Calculated properties

Compound; Method; Remark; Ti-Cl distance in the transition state (breaking bond) [Å]; Al-Cl distance in the transition state (forming bond) [Å]; Magnitude of the transition state's imaginary frequency (rigid slab) [cm-1]; Net Bader charge on the adsorbate in the transition state [e]; Zero-point correction to the forward barrier [eV]
Langmuir–Hinshelwood step Al(CH3CH(CH2)CH3)3* + TiCl4* → Al(CH3CH(CH2)CH3)3Cl* + TiCl3* on the Al-terminated Al3Ti(110) slab; rev-vdW-DF2; "the saddle is only one stage's, and another may be higher; DFT didn't follow the whole path"; 4.56; 2.41; 37; -1.81; -0.07